Simulation summary

At the rev-vdW-DF2 level, PbCdSe2 in R3m shows a lattice constant a of 4.237 Å, a lattice constant c of 23.42 Å, a density of 6.534 g/cm³ and a mean distance to the nearest neighbour of 2.724 Å.
At the PBEsol level, ordered YNi4Ga0.5Al0.5 in No. 65 ((010) biaxial strain, ε = -0.5%) shows a lattice constant a of 4.906 Å, a lattice constant b of 8.386 Å, a lattice constant c of 7.891 Å, a density of 7.610 g/cm³, a mean distance to the nearest neighbour of 2.478 Å and a shortest distance from Al to its first shell of neighbours of 2.429 Å.
According to PBEsol, Ag2Cu3NiSn2 in Amm2 has a lattice constant a of 4.369 Å, a lattice constant b of 5.511 Å, a lattice constant c of 10.04 Å, a density of 9.646 g/cm³, a mean distance to the nearest neighbour of 2.658 Å and a shortest distance from Ni to its first shell of neighbours of 2.648 Å.
According to PBEsol, Be12Co in I4/mmm (-1% biaxial strain in the (001) plane) has a lattice constant a of 7.057 Å, a lattice constant c of 4.077 Å, a density of 2.733 g/cm³, a mean distance to the nearest neighbour of 2.105 Å, a shortest distance from Be to its first shell of neighbours of 2.038 Å and a longest distance from Be to its first shell of neighbours of 2.564 Å. As measured, unstrained Be12Co (I4/mmm) has a density of 2.493 g/cm³ (X-ray density). As measured, unstrained Be12Co (ThMn12 type, I4/mmm) has a = 7.237, c = 4.249 Å.